Simulation summary

- InGa₂AlAs₄ [Pmm2], Si at the Ga position (site 1 of 2), 1 in 8: r²SCAN (remark: doubtful) substitution energy 1.67 eV